At the HSE06 hybrid DFT level, TiWAl10 (P312) (+1.5% biaxial strain in the (0001) plane) shows a near-Fermi-level density of states (DOS, window half-width ≈ 0.4 eV) of 0.287 states/eV per atom and a spin polarization near the Fermi level of -34.83 %.
At the DFT (PBEsol) level, IrRhPb4 (P4/mmm) shows a calculated band gap of 0.00 eV.
According to SevenNet-0 (machine-learned potential), Ti3MoMn4 (Fmmm) has a VRH shear modulus G of 59.68 GPa, a modulus of elasticity (Hill average) of 162.0 GPa, a Poisson's ratio (Voigt–Reuss–Hill average) of 0.357, a longitudinal acoustic velocity (polycrystalline average) of 6.122 km/s, a polycrystalline shear wave velocity of 2.884 km/s and a Debye temperature (elastic) of 408.0 K.
According to rVV10, TaMoSSe3 (P-3m1) (at 8 GPa) has a C33 of 159.5 GPa, a C44 of 25.01 GPa and a Poisson's ratio (Voigt–Reuss–Hill average) of 0.302.
According to DFT (PBEsol), VFeGaC (P6_3mc) has a ρ of 7.074 g/cc, an average nearest-neighbor distance ⟨d_NN⟩ of 2.105 angstrom, an a-axis lattice constant of 2.901 angstrom, a length of lattice vector c of 12.14 angstrom and an average of the 3 shortest interatomic distances from the Fe site of 1.922 angstrom.
At the HSE06 hybrid DFT level, cubic perovskite KTaO3 (-2% biaxial strain in the (110) plane) shows a ρ of 7.211 g/cc, an average nearest-neighbor distance ⟨d_NN⟩ of 2.129 angstrom, a shortest Ta nearest-neighbour distance of 1.954 angstrom, a maximum distance from Ta to its first-shell neighbors of 1.988 angstrom and a strain along the (110) plane normal of 1.337 %. When unstrained KTaO3 (perovskite, Pm-3m) is measured, the density is 6.97 g/cm³.
According to r2SCAN meta-GGA, CoPtNi3Al3 (P4mm) has an a-axis lattice constant of 2.836 angstrom, a length of lattice vector c of 11.80 angstrom, a ρ of 8.939 g/cc and an average nearest-neighbor distance ⟨d_NN⟩ of 2.449 angstrom.
At the TASK level, LuSe5 (Cmcm) shows a near-Fermi-level density of states (DOS, window half-width ≈ 0.4 eV) of 0.440 states/eV per atom.